Li$_{2}$BaMnV$_{2}$O$_{8}$ in No. 147 was studied in r2SCAN+U, where its maximum phonon frequency equals 932 cm-1, its ω$_{LO}$,max at Γ equals 924 cm-1, its DOS-weighted average phonon frequency ω$_{av}$ equals 378 cm-1, its Debye characteristic temperature from the first moment of the phonon spectrum equals 726 K, its maximum phonon gap width Δω$_{max}$ equals 278 cm-1 and its E$_{ZPE}$ equals 70.4 meV atom⁻¹.
Within r2SCAN+rVV10, Ba3YScS6 in R-3c is found to have a maximum phonon frequency of 345 cm-1, an ω$_{LO}$,max at Γ of 345 cm-1, a DOS-weighted average phonon frequency ω$_{av}$ of 175 cm-1, a Debye characteristic temperature from the first moment of the phonon spectrum of 335 K, a maximum phonon gap width Δω$_{max}$ of 0 cm-1 and an E$_{ZPE}$ of 32.5 meV atom⁻¹.
Within r2SCAN, LiSmO$_{2}$ in No. 14 is found to have a maximum phonon frequency of 694 cm-1, an ω$_{LO}$,max at Γ of 694 cm-1, a DOS-weighted average phonon frequency ω$_{av}$ of 334 cm-1, a Debye characteristic temperature from the first moment of the phonon spectrum of 641 K, a maximum phonon gap width Δω$_{max}$ of 11 cm-1 and an E$_{ZPE}$ of 62.2 meV atom⁻¹.
Within r2SCAN, SrCaLaBiO$_{6}$ in No. 7 is found to have a maximum phonon frequency of 618 cm-1, an ω$_{LO}$,max at Γ of 618 cm-1, a DOS-weighted average phonon frequency ω$_{av}$ of 286 cm-1, a Debye characteristic temperature from the first moment of the phonon spectrum of 548 K, a maximum phonon gap width Δω$_{max}$ of 36 cm-1 and an E$_{ZPE}$ of 53.1 meV atom⁻¹.
Y2CF2 in P-3m1 was studied in r2SCAN, where its maximum phonon frequency equals 590 cm-1, its ω$_{LO}$,max at Γ equals 589 cm-1, its DOS-weighted average phonon frequency ω$_{av}$ equals 271 cm-1, its Debye characteristic temperature from the first moment of the phonon spectrum equals 521 K, its maximum phonon gap width Δω$_{max}$ equals 0 cm-1 and its E$_{ZPE}$ equals 50.5 meV atom⁻¹.
Within r2SCAN+U, Ca$_{5}$Mn$_{4}$O$_{9}$ in No. 8 is found to have a maximum phonon frequency of 573 cm-1, an ω$_{LO}$,max at Γ of 562 cm-1, a DOS-weighted average phonon frequency ω$_{av}$ of 283 cm-1, a Debye characteristic temperature from the first moment of the phonon spectrum of 543 K, a maximum phonon gap width Δω$_{max}$ of 0 cm-1 and an E$_{ZPE}$ of 52.6 meV atom⁻¹.
tau-MnAl in P4/mmm was studied in r2SCAN, where its maximum phonon frequency equals 362 cm-1, its DOS-weighted average phonon frequency ω$_{av}$ equals 241 cm-1, its Debye characteristic temperature from the first moment of the phonon spectrum equals 462 K, its maximum phonon gap width Δω$_{max}$ equals 0 cm-1, its E$_{ZPE}$ equals 44.8 meV atom⁻¹ and its heat capacity per unit mass at constant volume and 298 K equals 0.541 J/(g K).
MnVSbO$_{6}$ in No. 60 was studied in r2SCAN+U, where its maximum phonon frequency equals 875 cm-1, its ω$_{LO}$,max at Γ equals 862 cm-1, its DOS-weighted average phonon frequency ω$_{av}$ equals 398 cm-1, its Debye characteristic temperature from the first moment of the phonon spectrum equals 763 K, its maximum phonon gap width Δω$_{max}$ equals 0 cm-1 and its E$_{ZPE}$ equals 73.9 meV atom⁻¹.
Within r2SCAN+rVV10, CsOPaS2 in P2_1/m is found to have a maximum phonon frequency of 839 cm-1, an ω$_{LO}$,max at Γ of 837 cm-1, a DOS-weighted average phonon frequency ω$_{av}$ of 192 cm-1, a Debye characteristic temperature from the first moment of the phonon spectrum of 369 K, a maximum phonon gap width Δω$_{max}$ of 434 cm-1 and an E$_{ZPE}$ of 35.8 meV atom⁻¹.
wurtzite-derived ZnSiN$_{2}$ was studied in r2SCAN, where its maximum phonon frequency equals 1022 cm-1, its ω$_{LO}$,max at Γ equals 1022 cm-1, its DOS-weighted average phonon frequency ω$_{av}$ equals 501 cm-1, its Debye characteristic temperature from the first moment of the phonon spectrum equals 960 K, its maximum phonon gap width Δω$_{max}$ equals 54 cm-1 and its E$_{ZPE}$ equals 93.1 meV atom⁻¹.
Within r2SCAN, MgTiIr2 in Fm-3m (remark: may be too low, without LO-TO splitting) is found to have a maximum phonon frequency of 414 cm-1.
Within r2SCAN+U, CoAuO$_{2}$ in No. 166 is found to have a maximum phonon frequency of 699 cm-1, an ω$_{LO}$,max at Γ of 699 cm-1, a DOS-weighted average phonon frequency ω$_{av}$ of 385 cm-1, a Debye characteristic temperature from the first moment of the phonon spectrum of 740 K, a maximum phonon gap width Δω$_{max}$ of 47 cm-1 and an E$_{ZPE}$ of 71.7 meV atom⁻¹.
Ag$_{2}$CuFeO$_{4}$ in No. 10 was studied in r2SCAN+U (remark: may be too low, without LO-TO splitting), where its maximum phonon frequency equals 644 cm-1.
L10 FePd was studied in r2SCAN, where its maximum phonon frequency equals 259 cm-1, its DOS-weighted average phonon frequency ω$_{av}$ equals 163 cm-1, its Debye characteristic temperature from the first moment of the phonon spectrum equals 313 K, its maximum phonon gap width Δω$_{max}$ equals 0 cm-1, its E$_{ZPE}$ equals 30.4 meV atom⁻¹ and its heat capacity per unit mass at constant volume and 298 K equals 0.291 J/(g K).
Within r2SCAN, La$_{2}$ScSbO$_{7}$ in No. 74 is found to have a maximum phonon frequency of 740 cm-1, a DOS-weighted average phonon frequency ω$_{av}$ of 331 cm-1, a Debye characteristic temperature from the first moment of the phonon spectrum of 634 K, a maximum phonon gap width Δω$_{max}$ of 19 cm-1, an E$_{ZPE}$ of 61.5 meV atom⁻¹ and a heat capacity per unit mass at constant volume and 298 K of 0.390 J/(g K).
Within r2SCAN, Cr$_{2}$NiB$_{2}$ in No. 71 (remark: may be too low, without LO-TO splitting) is found to have a maximum phonon frequency of 891 cm-1.